{"compound": "phosphosilicate glass (PSG) with P:Si = 1:8 (Si32P4O74 model)", "system": "reaction P-O + HCl → P-Cl + H-O of one molecule with one P-O bond, at one 1.58 Å bond picked for a low transition state, with the attacked P bonded to 4 O, and the leaving O to 1 P and 1 Si at an angle of 137° to the bond, at the transition state", "method": "r²SCAN+rVV10", "remark": "the glass is a bond-switching model; other bonds change too; the highest of 2 saddles", "attacked-P Bader charge [e]": 3.57, "AIM charge on the departing oxygen atom [e]": -1.51, "AIM charge on the chlorine atom from the reactant molecule [e]": -0.61, "transferred-H Bader charge [e]": 0.67}
{"compound": "Ir(CH2CHCH2)2(CH2CHCH)/IrAl(110) with mixed Al/Ir termination", "method": "rev-vdW-DF2", "remark": "this method missed its lab check", "ΔEf (vs. Ir(s), CH4(g), H2(g)) [eV]": 8.02}
{"compound": "(2×1)-reconstructed Si(100) surface with one Si–OH and one Si–H per dimer, all Si–OH on the same side of the row", "system": "surface Si atom (bonded to 3 Si, and to Cl of the adsorbate; 1.6 Å below the adsorbate-free surface's top heavy atom) beside reacted SiHCl3 (split into Cl2H2OSi (with OH from the slab, with no bond to the surface) and Cl (on Si)), surface concentration Γ = 0.85 nm⁻²", "method": "r²SCAN on r²SCAN+rVV10 geometries", "remark": "other products may be lower", "ground-state partial charge on Si from Bader analysis [e]": 0.51, "final-state partial charge on Si from Bader analysis, including the charge of the core hole [e]": -0.55}
{"compound": "La replacing Hf in the TiN(001) / a-HfO2 / TiN(001) stack with 5.2 O atoms per nm² in excess", "system": "7-fold O-coordinated site in a-HfO2, 5.8 Å from the electrode's outermost plane at interface 1, 8.6×10¹³ cm⁻²", "method": "r2SCAN", "remark": "one site in one model", "formal charge state of the defect at the electrode's EF [e]": -1, "Bader electrons gained by the electrode from the defect": -0.32, "charge state of the La atom by Bader charge partitioning [e]": 2.13, "shortest bond distance from the La atom, to a neighboring O [Å]": 2.26}
{"compound": "SiHBr2(ads) → SiBr2(ads) + H(ads) on the Mo(111) surface", "method": "harmonic transition-state theory on RPBE//rev-vdW-DF2", "remark": "the path may rise further; only an estimate, as no saddle converged; further bonds break past the saddle", "log₁₀ of the forward rate constant kf (s⁻¹) at 200 °C": 10.9, "log₁₀ of the forward rate constant kf (s⁻¹) at 300 °C": 11.3, "log₁₀ of the forward rate constant kf (s⁻¹) at 400 °C": 11.7, "log10 of the backward rate constant in site⁻¹ s⁻¹ at 300 °C and unit coverages": 7.7}
{"compound": "the gas-phase dissociative ionization e⁻ + As(SH)3 → As(SH)2 + SH⁺ + 2 e⁻", "method": "B2GP-PLYP-D3(BJ)//ωB97X-D3(BJ)", "remark": "not checked against measurements", "0 K thermochemical limit for the reaction [eV]": 12.71}
{"compound": "heavily tungsten-doped In2O3 (Ia-3) with 6.25% indium-site substitution (1.9×10²¹ cm⁻³)", "system": "neutral impurity under periodic boundary conditions, site surrounded by 6 O, site-symmetry group 2, cell held at the undoped r2SCAN lattice, without spin-orbit coupling", "method": "r2SCAN", "remark": "not checked against measurements; another form is close in energy, and other methods may prefer it; one dopant per cell can't show mixed charge states", "n/ND": 1}
{"compound": "fluorite-type PtSn2", "space_group": "#225", "system": "r2SCAN-relaxed structure", "method": "r²SCAN + SOC", "G/A (ballistic) across (001) [×10¹⁵ S/m²]": 0.449, "G/A (ballistic) across (110) [×10¹⁵ S/m²]": 0.480, "G/A (ballistic) across (111) [×10¹⁵ S/m²]": 0.506}